DFT results

At the PBE+D3 level, neutral V_Se in tetradymite-type Sb2SeTe2 (+2% biaxial (0001) strain, 35-atom supercell, elemental reference states) (remark: doubtful: it includes the strain energy of another functional's geometry) shows a formation energy E_f of 1.92 eV.
At the DFT (PBEsol) level, a neutral P vacancy in Au2PbP2 [Cmcm] (30-atom cell, from the pure elements) shows a formation energy E_f of 2.25 eV.
According to DFT (PBE), a neutral Cu vacancy in chalcopyrite CuGaSe2 [I-42d] (32-atom cell, from the pure elements) has a formation energy E_f of 0.43 eV.
According to DFT-LDA, neutral V_P in tin triphosphide [R-3m] (32-atom simulation cell, P-rich chemical potentials) has a formation energy E_f of 1.42 eV.
According to PET-OMat-S (machine-learned potential), neutral H_i in HfZr3O8 [I-42m] (pure-element reservoirs, 24-atom supercell) has a formation energy E_f of 1.79 eV.
According to WC, neutral V_Sb (site 2 of 2) in Ga4PAsSb2 [P1] (pure-element reservoirs, 32-atom supercell) (remark: doubtful: it includes the strain energy of another functional's geometry) has a formation energy E_f of 1.83 eV.
At the BLYP level, neutral Li_i in m-zirconium oxide (24-atom simulation cell, Zr-rich chemical potentials) (remark: doubtful: it includes the strain energy of another functional's geometry) shows a formation energy E_f of 1.06 eV.
At the rev-vdW-DF2 level, neutral V_O in silicon(IV) oxide [I4/mcm] (24-atom simulation cell, Si-rich chemical potentials) shows a formation energy E_f of 1.75 eV.
According to DFT (PBEsol), a neutral H interstitial in rock-salt ScN [Fm-3m] (32-atom cell, Sc-rich) has a formation energy E_f of 0.74 eV.
At the r2SCAN meta-GGA level, neutral Ni_Se in hexagonal nickel monoselenide [P63/mmc] (32-atom simulation cell, Ni-rich chemical potentials) shows a formation energy E_f of 1.00 eV.
According to DFT (PBE), a neutral Nb-on-Hf antisite in HfNbN2 [Pmma] (32-atom cell, from the pure elements) has a formation energy E_f of 0.87 eV.
According to MACE-MPA-0 (machine-learned potential), neutral P_Al (next to 2 As and 2 P) in In2Al2P3As [P1] (+0.5% biaxial strain in the (001) plane of the ordered structure, 32-atom supercell, referenced to the pure elements) has a formation energy E_f of 2.34 eV.